At the DFT-r2SCAN level, MgHfIrAl (No. 216) shows a directionally averaged hole effective mass (harmonic mean) of 0.613 mₑ and a median optical transition energy of 3.705 eV.
According to DFT-PBEsol, ZnAt2 (No. 122) has a directionally averaged hole effective mass (harmonic mean) of 0.378 mₑ, a G_Hill of 6.62 GPa, a Hill-averaged Young's modulus of 16.38 GPa, a C11 of 15.84 GPa, a C12 of 3.53 GPa and a C13 of 10.51 GPa.
According to DFT-PBEsol, Na3Ba3P2Sb (No. 189) has a directionally averaged hole effective mass (harmonic mean) of 0.294 mₑ, a G_Hill of 23.39 GPa, a Hill-averaged Young's modulus of 57.00 GPa, a C11 of 57.90 GPa and a C12 of 16.86 GPa.
At the DFT (LDA) level, Ga4TeSe2S (Pm) shows a directionally averaged hole effective mass (harmonic mean) of 0.244 mₑ.
At the DFT-PBEsol level, LiTiPtIn (No. 216) shows a directionally averaged hole effective mass (harmonic mean) of 1.050 mₑ, a G_Hill of 64.26 GPa, a Hill-averaged Young's modulus of 166.6 GPa, a C11 of 182.9 GPa and a C12 of 112.6 GPa.
According to DFT-r2SCAN, In3GaP2Sb2 (C2) has a directionally averaged hole effective mass (harmonic mean) of 0.093 mₑ, an ω_max(Γ) of the simulation cell of 330.9 cm^-1 and a mixing energy relative to In2PSb and Ga2PSb in the I-42d structure of 8.563 meV atom⁻¹.
According to DFT (LDA), In2SiGeS6 (No. 8) (remark: doubtful) has a directionally averaged hole effective mass (harmonic mean) of 0.668 mₑ.
According to BEEF-vdW, BaSnPbO3 (No. 9) (remark: doubtful) has a directionally averaged hole effective mass (harmonic mean) of 0.901 mₑ.
At the DFT-r2SCAN level, RbCsAg3AuSb2 (No. 8) shows a directionally averaged hole effective mass (harmonic mean) of 0.354 mₑ.
According to SG4, CaMg5P4 (No. 164) has a directionally averaged hole effective mass (harmonic mean) of 0.302 mₑ, a G_Hill of 36.86 GPa, a Hill-averaged Young's modulus of 92.62 GPa, a C11 of 118.6 GPa and a C12 of 51.11 GPa.
According to DFT (LDA), KLiMg2Bi2 (No. 99) (remark: doubtful) has a directionally averaged hole effective mass (harmonic mean) of 0.341 mₑ.
At the rVV10 level, MnNiPdO6 (P312) shows a directionally averaged hole effective mass (harmonic mean) of 3.092 mₑ, a G_Hill of 43.20 GPa, a Hill-averaged Young's modulus of 108.7 GPa, an ω_max(Γ) of the simulation cell of 567.5 cm^-1, a largest single-site spin moment (m_max) of 2.510 Bohr magnetons and a mixing energy relative to MnPd2O6 and MnNi2O6 in the P-31m structure of 7.710 meV atom⁻¹.
According to DFT-r2SCAN, BaSbO3 (No. 148) has a directionally averaged hole effective mass (harmonic mean) of 0.629 mₑ and an ω_max(Γ) of the simulation cell of 606.5 cm^-1.
At the DFT-PBEsol level, KSr2SbO (No. 123) shows a directionally averaged hole effective mass (harmonic mean) of 0.240 mₑ, a G_Hill of 33.53 GPa, a Hill-averaged Young's modulus of 80.82 GPa, a C11 of 90.74 GPa and a C12 of 34.92 GPa.
According to DFT-PBEsol, LiNaAl2S4 (I-4) (remark: doubtful: two programs disagree under PBEsol) has a directionally averaged hole effective mass (harmonic mean) of 1.825 mₑ.
At the DFT (LDA) level, Ge3Si (No. 115) (at 2 GPa) (remark: doubtful: the gap is so narrow that the bands may be inverted) shows a directionally averaged hole effective mass (harmonic mean) of 0.089 mₑ.
According to DFT-PBEsol, Al2PAs (No. 31) (remark: doubtful) has a directionally averaged hole effective mass (harmonic mean) of 0.446 mₑ.
According to DFT-r2SCAN, Zn4SbPN6 (No. 8) has a directionally averaged hole effective mass (harmonic mean) of 0.863 mₑ.
According to r²SCAN+SOC, Mo3TeS2Se3 (No. 8) has a directionally averaged hole effective mass (harmonic mean) of 0.991 mₑ.
At the DFT-r2SCAN level, Na2InAlSeS3 (No. 1) (remark: doubtful) shows a directionally averaged hole effective mass (harmonic mean) of 0.778 mₑ.
According to optPBE-vdW, SrCu2S2 (No. 139) (remark: doubtful) has a directionally averaged hole effective mass (harmonic mean) of 1.439 mₑ.
According to HSEsol, CuHg2GaTe2S2 (C2) has a directionally averaged hole effective mass (harmonic mean) of 0.219 mₑ and a mixing energy relative to CuHg2GaTe4 and CuHg2GaS4 in the I-42m structure of 23.54 meV atom⁻¹.
At the rMS-RPBEl level, LiBrF6 (No. 166) shows a directionally averaged hole effective mass (harmonic mean) of 3.274 mₑ.
At the mBJ level, MgGaBi (F-43m) shows a directionally averaged hole effective mass (harmonic mean) of 0.096 mₑ.